DFT results

compound; space group; system; functional; remark; conduction-band effective mass [m_0]
Ti3SiO8; No. 156; -; PBEsol; -; 1.26
InTe; No. 166; nanosheet, 1L; r2SCAN+D3(BJ); doubtful; 0.16
CdZn2Te3; No. 44; -; LDA; -; 0.06
CsIF6; No. 148; -; r²SCAN; -; 2.43
ZnVO3; No. 63; -; PBEsol; -; 1.49
Ba3SrTaNbO9; P3m1; -; r²SCAN; doubtful: two programs disagree under PBEsol; 0.94
BaScTe3; No. 12; -; PBEsol; -; 0.51
ordered Mg0.5Cd0.5Se0.25Te0.75; No. 6; -; BLYP+D3; -; 0.14
RbNaZnS2; No. 15; -; LDA; -; 0.24
ZrTi2Sn2S10; No. 12; nanosheet, N = 2 layers; SOGGA; -; 0.52
Cu2AgInTiSe4; No. 111; -; LDA; -; 0.64
HfTiSnS6; No. 146; -; HSE06+D3(BJ); -; 0.75
Ba2HfOS3; Immm; -; PBEsol; -; 0.56
Bi2S2Se; No. 166; -; LDA; -; 0.15
RbY2TlS4; No. 187; -; r²SCAN; -; 0.85
B3AlNAs2P; No. 38; -; GFN1-xTB (tight binding); -; 0.32
Ga4AlP5; R3m; -; r²SCAN; -; 0.35
NaLiZnTe2; No. 156; -; r²SCAN; -; 0.15
GaAlSe3; Cmc21; -; r2SCAN+D3(BJ); -; 0.39
Cu3AgSb4S8; No. 6; -; r²SCAN; -; 0.38
MgPb6S7; C2/m; -; PBEsol; -; 0.19
Ga5As3Se3; No. 25; -; LDA; doubtful: the gap is so narrow that the bands may be inverted; 0.06
GaAl2P2Sb; No. 119; -; HLE16; doubtful; 0.18
MgI2; R-3m; sheet, 3 layers; HISS; -; 0.37